First-principles data

Crystal	Functional	Remark	Minimum energy thermochemically required for the reaction at 0 K [eV]
gas-phase dissociative ionization e⁻ + SbCl3(OMe2) → SbCl3 + Me2O⁺ + 2 e⁻	B2GP-PLYP-D3(BJ)//ωB97X-D3(BJ)	not checked against measurements	10.23